Crystal  Space group  Case  Functional  Remark  Sulfur-33 hyperfine interaction principal value closest to zero [MHz]  ³³S A-tensor eigenvalue with the middle absolute value [MHz]  Largest-magnitude principal value of the ³³S hyperfine tensor [MHz]
wurtzite AlN  #186  Li_Al-S_N associate, charge 0, spin 1/2, about Cs symmetry, nucleus: S with 1 Li at 2.17 Å and 3 Al at 2.19 to 2.26 Å, part of the defect, 3.12 Å from the atom with the most spin  HSE06  the isotropic part lacks core polarization  7.24  7.30  21.2